DFT results

Formula  System  Method  Remark  Result
4-atom molybdenum cluster on the bare (110) surface of rutile TiO2  no reaction with the surface  HSE06+D3(BJ)//r2SCAN+rVV10  the same calculation in r2SCAN+rVV10 missed its lab check; the program warned about an electronic state; depends on the slab's thickness  energy of the heaped or upright form less the flat-lying form 0.40 eV
reaction in water with reactants SiF(OSiH3)3 and H3PO4 and products SiF(OSiH3)2(OP(O)(OH)2) and SiH3(OH)  purely implicit solvation in pure water, undissociated molecules at 1 M  LC-ωPBE-D3(BJ)/SMD//B3LYP-D4  checked against only a few measurements  Gibbs energy of reaction at 25 °C 13.8 kJ/mol
gaseous BCl2(OiPr)⁺  doublet, cation of: dichloro(isopropoxy)borane  ωB97X-D3(BJ)  -  zero-point energy 2.791 eV
the reaction TaF5* + Si* → TaF4* + SiF* on Si-terminated TaSi2(10-12)  -  optB88-vdW//rev-vdW-DF2  this method puts whole depositions too far uphill  reaction energy (each species adsorbed separately) -0.44 eV
amorphous In-Ga-O with In:Ga = 1:1  O atom (bonded to 3 In and 1 Ga; 2.66 Å from the defect) at an O vacancy holding one H (charge +1; as H on metal; the missing O was bonded to 1 In and 3 Ga; nearest metals Ga at 1.8 Å, In at 2.0 Å, Ga at 2.5 Å, Ga at 2.7 Å and Ga at 3.0 Å)  r²SCAN  not checked against measurements; a learned potential made the glass; without the cell's charged background, about 0.2 eV higher per unit of positive charge; with the core hole its sign may differ  initial-state O 1s binding-energy shift (relative to its element's mean in the defect-free film) 0.84 eV; initial-state O 1s binding-energy shift (relative to the same atom without the defect) 0.09 eV
amorphous In-Ga-Zn oxide (In:Ga:Zn = 1:1:2)  O atom (neighbours Zn at 1.94 Å (which has 4 O), Zn at 1.94 Å (4 O), Zn at 2.00 Å (4 O), In at 2.25 Å (5 O)), defect-free, quenched sample 1  HSE06 ΔSCF on r2SCAN geometries  not checked against measurements; a learned potential made the glass  core-level O 1s binding-energy shift (relative to its element's mean in the defect-free film) -0.31 eV
interfacial Cl at coincident Mo(001)/TiN(001)  interfacial solute density of one atom per 0.79 nm², 8:9 surface cells in coincidence at 45°, TiN side strained by -0.7% and -0.7%  PBEsol  the same calculation in r2SCAN missed its lab check; an idealized interface, with no sites tried inside the TiN  Rice-Wang change in the work of separation per solute atom (negative if embrittling) (solute on the TiN fracture surface) -2.27 eV
N on O's site in amorphous In-Ga-Zn oxide (In:Ga:Zn = 1:3:2)  at an O site originally bonded to Ga at 1.86 Å, Ga at 1.89 Å, In at 2.19 Å  HSE06 (relaxed in HSE06)  a learned potential made the glass; not checked against measurements, and a related check on crystals missed; one site in one model  reaction energy of filling the O vacancy (negative if favourable) (from ½N2, charge 0 when empty and -1 when filled, Fermi level at the conduction band minimum) -0.67 eV; reaction energy of filling the O vacancy (negative if favourable) (from ½N2, charge +2 when empty and -1 when filled, Fermi level at the conduction band minimum) -1.66 eV
antipolar orthorhombic (Pbca) Hf0.5Zr0.5O2 with Gd on 6.25% of the cation sites, Ce on 3.12% of the cation sites and compensating vacancies on 1.56% of the O sites  stress-free, one quasi-random Zr15Hf14Gd2CeO63 cell  r2SCAN+rVV10  -  effective coordination number of Ce 6.6; mean bond length of Ce 2.279 Å; effective coordination number of O 3.4; mean bond length of O 2.148 Å
amorphous AlOF  reaction AlBr* + F* + HBr(g) → AlBr2* + HF(g) at a top Al atom (originally bonded to 4 F and 2 O), surface: rebuilt, cell area: 1.39 nm²  rev-vdW-DF2//r2SCAN+rVV10  not checked against measurements; a state may be metastable; one site of one small amorphous model  reaction energy of the ligand's uptake 0.53 eV
monoclinic hafnium(IV) oxide  N substitutional on O, on O bonded to 3 Hf at 2.08 Å on average, magnetization 0 μB per cell at charge +3 and 1 μB per cell at charge +2, not the lowest-energy form at charge +2  HISS + one-dimensional multiphonon theory with HSE06 coupling  one charge is never the lowest (negative U); a lower electronic state was found; the carrier changes its orbital on the way; one vibration describes it poorly; from an extrapolated curve; near or past the s-wave limit, so it only shows fast capture; such values missed their lab check badly, and real capture can be far faster  direct multiphonon capture cross-section at 300 K (electron capture at charge +3) 7.7e-13 cm²
H adatom on Ru(0001) precovered with 9.8 CH per nm²  periodic surface cell of 1.02 square nanometres  optB88-vdW//rev-vdW-DF2  the same calculation in rev-vdW-DF2 missed its lab check on clean surfaces  formation energy (against H2(g)) -0.44 eV; change in adsorption energy from the clean surface (positive if weaker) 0.11 eV